rhombohedral PtZrIrS5 (R-3m) by r2SCAN+rVV10 => volume 19 Å³/atom